- substitutional Cl at the O site in a-InGaZnO with In:Ga:Zn = 10:1:1: DD-PBE0 (remark: a learned potential made the glass; not checked against measurements; the sites that gave a value needn't be typical) O vacancy filling energy standard deviation across sites (½Cl2 as the source, initial charge 0, final charge +1, Fermi energy at the CBM) 0.95 eV, O vacancy filling energy standard deviation across sites (½Cl2 as the source, initial charge +2, final charge +1, Fermi energy at the CBM) 0.28 eV
- chlorine incorporated in place of oxygen in an amorphous In-Zn-O network (In-to-Zn ratio of 2 to 1): HSE06 (relaxed in HSE06) (remark: a learned potential made the glass; not checked against measurements) O vacancy filling energy standard deviation across sites (½Cl2 as the source, initial charge +2, final charge +1, Fermi energy at the CBM) 1.09 eV
- fluorine incorporated in place of oxygen in an amorphous Ga-Zn-O network (Ga-to-Zn ratio of 1 to 5): DFT-r2SCAN (remark: a learned potential made the glass; not checked against measurements) O vacancy filling energy standard deviation across sites (½F2 as the source, initial charge 0, final charge +1, Fermi energy at the CBM) 0.33 eV
- substitutional F at the O site in a-InGaZnO with In:Ga:Zn = 4:1:1: DFT-r2SCAN (remark: a learned potential made the glass; not checked against measurements; the sites that gave a value needn't be typical) O vacancy filling energy standard deviation across sites (½F2 as the source, initial charge +2, final charge +1, Fermi energy at the CBM) 0.37 eV